Simulation summary

At the optB88-vdW level, SnReSe4 (P2/m) shows a mean density of states in a window of roughly ±0.2 eV centred on E_F of 0.587 states/eV per atom, a near-E_F spin polarization of 28.43 % and a largest local spin magnetic moment μ_spin of 0.878 Bohr magnetons.